Calculated properties

Within RPBE//r2SCAN+rVV10, the reaction Zr-O-H* + Ti(OMe)4 → Zr-O-Ti(OMe)3* + MeOH (next cycle's ligand exchange; following O-H* + ZrCl4 → O-ZrCl3* + HCl and then O-ZrCl3* + H2O → O-ZrCl2(OH)* + HCl and then O-ZrCl2(OH)* + H2O → O-ZrCl(OH)2* + HCl and then O-ZrCl(OH)2* + H2O → O-Zr(OH)3* + HCl; the grafted Zr is bonded to one O and one OH of the surface) on hydroxylated α-cristobalite SiO<sub>2</sub>(101) (single silanols, 4.9 OH/nm²) (1.63 nm² cell) (remark: not checked against measurements) is found to have a reactant E<sub>ad</sub> (negative for exothermic adsorption) of -0.45 eV, a final-state energy with the by-product desorbed, referenced to the isolated reactants of -0.09 eV, a ΔE<sub>rxn</sub> (separated reactants → separated products, best site found) of -0.15 eV, a relative energy of the adsorbed product state before desorption (separated reactants = 0) of -0.45 eV and a desorption energy of the gas-phase product of 0.36 eV.

Within rev-vdW-DF2//r2SCAN+rVV10, the etch step CH3Cl(g) → CH3 (on 1 Si) + Cl (on 1 Si) (CH3Cl breaking its C-Cl bond) on bare Si(111), with adatoms and rest atoms (2×2) (1.54 nm² cell) (remark: not checked against measurements) is found to have a binding energy of the reactant on the surface before reaction (negative if bound) of -0.36 eV and a reaction energy referenced to the separated reactants of -3.12 eV.

The etch step (*Ge)GeHF2 + HF(g) → *GeH + GeHF3(g) (HF breaking the last Ge-Ge back bond) on H-covered Ge(111) with one adatom bound to each topmost Ge (1.25 nm² cell) was studied in rev-vdW-DF2//r2SCAN+rVV10 (remark: not checked against measurements), where its initial-state adsorption energy E<sub>ad</sub> (negative for binding) equals -0.34 eV, its ΣE(isolated products) − ΣE(isolated reactants) equals 0.16 eV, its relative energy of the adsorbed product state (separated reactants = 0) equals -0.03 eV and its desorption energy of the gas-phase product equals 0.19 eV.